Calculations on AsMgPdPt4 (space group P4/mmm) with DFT-r2SCAN yield a B0 of 191 GPa.
With DFT-r2SCAN, we obtain for BaP2S8Ti (space group P-3) a B0 of 36 GPa.
Calculations on Ba5PbS6 (space group C2/m) with r²SCAN+rVV10 yield a B0 of 48 GPa.
With DFT-r2SCAN, we obtain for AgNa3O2 (space group Ibam) a B0 of 58 GPa.
Calculations on Al5NiRhSr (space group Imm2) with DFT-r2SCAN yield a B0 of 80 GPa.
With DFT-r2SCAN, we obtain for Ca2Ge3MnNi4 (space group P-4m2) a B0 of 104 GPa.
With DFT-r2SCAN, we obtain for ScPdPt6 (space group P4/mmm) a B0 of 232 GPa.
Calculations on Ti3ON3 (space group I-43m) with DFT-r2SCAN yield a B0 of 176 GPa.
With DFT-r2SCAN, we obtain for Au2Be (space group I4/mmm) a B0 of 152 GPa.
With r²SCAN+rVV10, we obtain for La2SbP (space group R-3m) a B0 of 66 GPa.
Calculations on Se6Sn2Ta (space group C2/m) with r²SCAN+rVV10 yield a B0 of 32 GPa.
Calculations on GeRhZr (space group Pnma) with DFT-r2SCAN yield a B0 of 178 GPa.